DFT results

YAG (yttrium aluminium garnet) (Ia-3d), interstitial lithium atom (Liᵢ) by DD-RSH-CAM -> shortest Li–O bond length, q = +1 1.79 Å, shortest Li–O bond length, q = 0 1.80 Å